formula	symmetry	theory	ΔE_f [eV per atom]
Tm3Ni3Al	No. 63	r²SCAN	-0.5